Calculations on N2H4* on F-precovered Rh(111), 9.9 F nm⁻² (in-plane cell area 1.01 nm²) with optB88-vdW//rev-vdW-DF2 (remark: the same calculation in rev-vdW-DF2 missed its lab check on clean surfaces) yield a surface binding energy of the adsorbate, Eb (negative if bound) of -3.68 eV and a weakening of adsorption relative to the clean surface (positive if weaker) of -2.16 eV. Calculations on Ru(CO)5(ads) on NH-precovered Ru(0001) with a NH areal density of 7.5 × 10^14 cm⁻² (in-plane cell area 1.59 nm²) with RPBE//rev-vdW-DF2 (remark: the same calculation in rev-vdW-DF2 missed its lab check on clean surfaces; a ligand is bound by another atom than usual; an adsorbed state may be short-lived; it may split as it lands; the layer has a lower arrangement that the search missed) yield a surface binding energy of the adsorbate, Eb (negative if bound) of -1.63 eV and a weakening of adsorption relative to the clean surface (positive if weaker) of 0.52 eV. Calculations on chd adsorbed on Ir(111) precovered with 1.9 (Cp) per nm² (1.61 nm² cell, chd: 1,3-cyclohexadiene) with r²SCAN+rVV10//rev-vdW-DF2 (remark: the same calculation in rev-vdW-DF2 missed its lab check on clean surfaces; the layer has a lower arrangement that the search missed) yield a surface binding energy of the adsorbate, Eb (negative if bound) of -2.56 eV. With rev-vdW-DF2, we obtain for Al(CH3)2Cl adsorbed on Al-terminated NiAl(100) (remark: this method missed its lab check) a surface binding energy of the adsorbate, Eb (negative if bound) of -1.97 eV and a formation energy referenced to solid Al and gas-phase CH4, HCl and H2 of -1.83 eV. With optB88-vdW//rev-vdW-DF2, we obtain for NH3(ads) on (CH3)3CN-precovered Mo(321) with a (CH3)3CN areal density of 3.0 × 10^14 cm⁻² (in-plane cell area 1.67 nm²) (remark: the same calculation in rev-vdW-DF2 missed its lab check on clean surfaces; the layer rearranges into a lower form than its reference; the search may have missed a lower arrangement of the layer) a surface binding energy of the adsorbate, Eb (negative if bound) of -1.03 eV. With rev-vdW-DF2, we obtain for AlI3 adsorbed on Al-terminated θ-CuAl2(001) precovered with 2.2 acac per nm² (1.83 nm² cell, acac: acetylacetonate) (remark: this method missed its lab check on clean surfaces; the layer rearranges into a higher form than its reference, and a lower one may exist; the layer has a lower arrangement that the search missed) a surface binding energy of the adsorbate, Eb (negative if bound) of -1.34 eV.